Calculated properties

La5Ga2 in Ibam; HSE06 (remark: doubtful: it includes the strain energy of another functional's geometry); enthalpy of formation -0.38 eV/atom
CsMnBiCl$_{6}$ in P312, neutral interstitial Cl (Cl$_{\mathrm{i}}$), 27-atom cell; rVV10+U; total spin moment per cell 14 μ_B; maximum atom-resolved spin moment 4.599 μ_B
CoTi2Si2 in P4/mbm, (100) surface, 11.8 Å film; HSEsol (remark: doubtful: it includes the strain energy of another functional's geometry); surface formation energy 2.75 J m⁻²
Na$_{3}$ScF$_{6}$ (sodium hexafluoroscandate) in P2$_{1}$/c, Ti-on-Sc substitution (Ti$_{\mathrm{Sc}}$), 1 in 4; r2SCAN; ΔE$_{sub}$ 2.34 eV